Calculations on cyclo[C(CHCH)CHCHCHCH]* on Ni(111) with rev-vdW-DF2 yield a shortest adsorbate-to-substrate C–Ni bond distance of 1.90 Å and a maximum C–C bond distance in the adsorbate of 1.47 Å.
With ωB97M-V/C-PCM//B3LYP-D4, we obtain for the cleavage of the Si–Ge bond by aqueous HF₂⁻ in the Si(GeH₃)₃-GeH₃ cluster model of SiGe (associative pathway, 3 additional explicit waters, etchant concentration 1 mol/L) (remark: this method missed its lab check; ωB97M-V's barriers for Ge and SiGe are far above those from measured etch rates) a ΔG‡ at 25 °C (maximum rise in G from the reactants or any prior minimum) of 100.1 kJ/mol and a base-10 logarithm of the per-bond Eyring rate in s⁻¹ at 25 °C and an etchant concentration of 1 mol L⁻¹ of -4.7.
With HSE06 on r2SCAN+rVV10 geometries, we obtain for 180° domain wall on (100) in ferroelectric orthorhombic Pca2_1 Hf₀.₅Zr₀.₅O₂ with H substituted for O at the wall (with the tetragonal pattern reversed and the polar layers in register, cations ordered in planes that alternate along c, charge +1, defect at (0.25, 0.75, 0.25) of the non-polar parent's cell, 3-fold O site, one defect per 51 Å² of wall, wall moving with oxygen crossing the cation plane) (remark: not checked against measurements) an energy barrier for moving the defect-free domain wall over the same wall area of 0.106 eV.
Calculations on HF on OH-terminated hexagonal La₂O₃(0001) with 10.0 OH per square nanometre (molecularly adsorbed at 0.83 per nm²) with r2SCAN+rVV10 (remark: one of several forms of this termination; the surface is metastable, as it has a lower form; at best metastable, as a reacted form is lower in r2SCAN+rVV10) yield a surface preparation energy (distortion to the adsorption geometry) of 0.20 eV, an adsorbate distortion energy of 0.50 eV, an interaction energy between the deformed adsorbate and the deformed surface of -1.78 eV, a dispersion component of the adsorption energy from the nonlocal correlation functional of -0.06 eV, an adsorption ΔZPE of 0.04 eV and a highest harmonic ν̃ of the adsorbate of 1619 1/cm.